{"formula": "diamond cubic Si", "case": "zinc at a substitutional site, charge 0, spin 1, about C3v symmetry, nucleus: Si with 4 Si at 2.34 to 2.36 Å, 3.81 Å from the atom with the most spin, mean of 3 alike", "xc": "r²SCAN on HSE06 geometries", "remark": "the ground state is unsure; sensitive to the k-mesh; the isotropic part lacks core polarization", "²⁹Si Fermi contact term [MHz]": -3.34, "anisotropic part b of the silicon-29 hyperfine interaction (where A∥ = a + 2b) [MHz]": -1.27}
{"formula": "beta-Si3N4", "case": "titanium–vacancy complex (Ti_Si–Va_N), charge 0, spin 1/2, on the N site with 3 Si at a mean 1.73 Å, about Cs symmetry, nucleus: Si with 3 N at 1.75 Å, 2.77 Å from the atom with the most spin", "xc": "r²SCAN on HSE06 geometries", "remark": "the isotropic part lacks core polarization", "²⁹Si Fermi contact term [MHz]": -178, "anisotropic part b of the silicon-29 hyperfine interaction (where A∥ = a + 2b) [MHz]": -12.6}
{"formula": "4H-SiC", "case": "substitutional copper impurity at the silicon site, 4H polytype, charge -1, spin 1, on the hexagonal site of Si, about C3v symmetry, nucleus: Si with 4 C at 1.85 to 1.90 Å, 3.06 Å from the atom with the most spin, mean of 6 alike", "xc": "HSE06", "remark": "not fully relaxed; the isotropic part lacks core polarization", "²⁹Si Fermi contact term [MHz]": 5.44, "anisotropic part b of the silicon-29 hyperfine interaction (where A∥ = a + 2b) [MHz]": -0.62}
{"formula": "low quartz (SiO2)", "case": "aluminum–hydrogen complex (Al_Si–H_i), charge -1, spin 1/2, about C1 symmetry, nucleus: Si with 4 O at 1.57 to 1.63 Å, 3.52 Å from the atom with the most spin", "xc": "r²SCAN on HSE06 geometries", "remark": "this charge is never the stable one; the isotropic part lacks core polarization", "²⁹Si Fermi contact term [MHz]": -7.07, "anisotropic part b of the silicon-29 hyperfine interaction (where A∥ = a + 2b) [MHz]": -0.81}